Computed values

compound & case & functional & remark & log10 of the net rate per site in s⁻¹, ignoring competing reactions (150 °C) & log10 of the net rate per site in s⁻¹, ignoring competing reactions (250 °C) & log10 of the net rate per site in s⁻¹, ignoring competing reactions (350 °C) & log10 of the net rate per site in s⁻¹, ignoring competing reactions (450 °C) \\
\hline
clean (110) facet of W & reaction RuCpEt(CO)2 → Ru(C5H5)(CO)2* + Et* (RuCpEt(CO)2 = dicarbonyl(cyclopentadienyl)(ethyl)ruthenium), 1.13 nm² cell, gas at 10 Pa & transition-state theory on optB88-vdW//r2SCAN+rVV10 & r2SCAN+rVV10 missed its lab check on sticking probabilities; with estimated vibrations & 4.2 & 4.2 & 4.1 & 4.1 \\